Computed values

rhombohedral La₄SrBa₂O₉ (R3, rhombohedral)
functional: PBEsol+D3
energy of mixing from Ba3La4O9 and Sr3La4O9 in the R3 structure: -1.604 meV/atom